Calculations on PtNi2Al3(010) surface (Cmmm) (12.3 Å slab) with PET-OMat-S (machine-learned potential) yield a surface energy of 1.54 J/m2.
Calculations on Nb(001) surface (Im-3m) (14.7 Å slab) with PBE (remark: doubtful: it includes the strain energy of another functional's geometry) yield a surface energy of 2.33 J/m2. Experiment gives Nb (Im-3m) a mean surface energy of 2.1 J/m² (high temperature, near melting point).
Calculations on the (100) surface of Ta2W2CN3 (Imm2) (4.4 Å film) with PET-OMat-S (machine-learned potential) yield a surface energy of 2.63 J/m2.
Calculations on hexagonal close-packed La(0001) surface (11.9 Å slab) with MACE-MPA-0 (machine-learned potential) yield a surface energy of 0.58 J/m2.
Calculations on the (100) surface of orthorhombic NiGe (Pnma) (10.7 Å film) with revPBE (remark: doubtful: it includes the strain energy of another functional's geometry) yield a surface energy of 1.49 J/m2.
With WC, we obtain for Cu3Au-type TiZn3(111) surface (8.9 Å slab) (remark: doubtful: it includes the strain energy of another functional's geometry) a surface energy of 1.59 J/m2.
Calculations on PtNi2Cu2Al5(11-20) surface (P3m1) (7.9 Å slab) with LDA yield a surface energy of 1.72 J/m2.
With r2SCAN, we obtain for VIr3(111) surface (Pm-3m) (4.4 Å slab) a surface energy of 2.62 J/m2.
Calculations on the (100) surface of CrNi3 (I4/mmm) (5.2 Å film) with PET-OMat-S (machine-learned potential) (remark: not the ground state) yield a surface energy of 2.61 J/m2.
Calculations on HgZnS2(10-10) surface (P63mc) (3.4 Å slab) with PET-OMat-S (machine-learned potential) yield a surface energy of 0.16 J/m2.
With PBE, we obtain for W3Ge2Si4(010) surface (Fmm2) (13.8 Å slab) (remark: doubtful: it includes the strain energy of another functional's geometry) a surface energy of 1.88 J/m2.
Calculations on Ag2CuSn(100) surface (Pmn21) (6.9 Å slab) with PBEsol yield a surface energy of 0.85 J/m2.